Sn3FeRe2 (Cmmm), cell parameters taken from Mn2FeSn3 by SevenNet-0 (machine-learned potential) -> lowest optical phonon at the zone centre (negative if imaginary) -41.32 cm⁻¹
Ag3PS4 (Pmn21), +1% biaxial strain in the (001) plane by r2SCAN meta-GGA -> lowest optical phonon at the zone centre (negative if imaginary) 24.86 cm⁻¹
2H-WSe2 (P6_3/mmc) by r²SCAN+D3(BJ) -> lowest optical phonon at the zone centre (negative if imaginary) 22.69 cm⁻¹
S (P3221) by rVV10 (remark: doubtful: it relaxed to a cell whose proportions differ from the given one's by over 8%) -> lowest optical phonon at the zone centre (negative if imaginary) 18.25 cm⁻¹
NiRhSr (Imma) by PET-OMat-S (machine-learned potential) -> lowest optical phonon at the zone centre (negative if imaginary) 77.91 cm⁻¹
BeAg2TiS4 (I-42m) by DFT (PBEsol) -> lowest optical phonon at the zone centre (negative if imaginary) 46.88 cm⁻¹
AlHfC2 (P4/mmm) by DFT-LDA -> lowest optical phonon at the zone centre (negative if imaginary) 152.2 cm⁻¹
SnSeTe (P3m1) by rVV10 -> lowest optical phonon at the zone centre (negative if imaginary) 96.80 cm⁻¹
BiAlSe (P2_1/m) by DFT-LDA -> lowest optical phonon at the zone centre (negative if imaginary) 46.87 cm⁻¹
TlCuGeS4 (I-4), cell parameters taken from CuInGeS4 by r2SCAN meta-GGA -> lowest optical phonon at the zone centre (negative if imaginary) 70.45 cm⁻¹
ordered Ba0.5Sr1.5Zn (P4mm), uniaxially strained by +2% along [001], zero transverse strain by r2SCAN meta-GGA -> lowest optical phonon at the zone centre (negative if imaginary) 28.05 cm⁻¹
Be2Na2PAs (P-6m2) by PET-OMat-S (machine-learned potential) -> lowest optical phonon at the zone centre (negative if imaginary) 78.49 cm⁻¹, mean lattice thermal conductivity at 300 K 9.558 W/(m K), lattice thermal conductivity across the c axis at 300 K 13.36 W/(m K), lattice thermal conductivity along the c axis at 300 K 1.960 W/(m K), mean lattice thermal conductivity at 300 K with a single isotope of each element 9.558 W/(m K)
Ca4GeSe5 (I4) by HSEsol -> lowest optical phonon at the zone centre (negative if imaginary) 66.08 cm⁻¹
YAgS2 (I4_1/amd) by r²SCAN+D3(BJ) -> lowest optical phonon at the zone centre (negative if imaginary) -32.44 cm⁻¹, mean electronic relative permittivity 7.010, long-wavelength refractive index (mean over directions) 2.648, birefringence (extraordinary less ordinary index) -0.167
Ni5V (C2/m), +1.5% uniaxial strain parallel to [001] by PET-OMat-S (machine-learned potential) -> lowest optical phonon at the zone centre (negative if imaginary) 172.4 cm⁻¹
IrGe2 (Pnnm) by PET-OMat-S (machine-learned potential) -> lowest optical phonon at the zone centre (negative if imaginary) 60.69 cm⁻¹